First-principles data

We ran r²SCAN on InCuBi [F-43m] and found that its lattice constant a is 6.575 Å, its density is 9.051 g/cm³, its mean distance to the nearest neighbour is 2.847 Å and its mean distance from Bi to its 4 nearest neighbours is 2.847 Å.
We ran r²SCAN on the (100) surface of Pb3SeTe2 [Pmmn] (6.7 Å film) and found that its mean distance to the nearest neighbour is 3.074 Å, its distance between the film's outermost nuclei is 4.620 Å and its shortest distance between two atoms is 2.941 Å.
When a neutral iron-on-aluminum antisite (Fe_{Al}) in Zr6FeAl2 [P-62m] (27-atom cell) is calculated with r²SCAN, the mean outward shift of the defect site's first shell of neighbours is -0.080 Å and the largest shift of a host atom is 0.297 Å.
When the (001) surface plane of Ruddlesden–Popper potassium tetrafluoronickelate(II) (6.5 Å film) is calculated with GGA-PBEsol (remark: not the ground state), the ionization potential is 3.72 eV.
We ran HSE on the (010) surface of TlGeI3 [Pnma] (8.6 Å film) and found that its mean distance to the nearest neighbour is 2.888 Å, its distance between the film's outermost nuclei is 7.228 Å and its shortest distance between two atoms is 2.705 Å.
When nickel substituting for indium (Ni_{In}) in phi-AgIn2 [I4/mcm] (1 in 16) is calculated with MS0 (remark: doubtful: it includes the strain energy of another functional's geometry), the substitution energy is 0.81 eV.
When the (11-20) surface of Hf2WTiC4 [R3m] (6.3 Å film) is calculated with HSE12s, the work function is 3.51 eV.
We ran MACE-MPA-0 (machine-learned potential) on the (100) surface of Na4OI2 [I4/mmm] (4.6 Å film) and found that its surface energy is 0.23 J/m².